First-principles data

Calculations on Bi₂PtO₂S₂ (Cmcm) with r2SCAN+D4 yield a ΔHf of -0.84 eV/atom.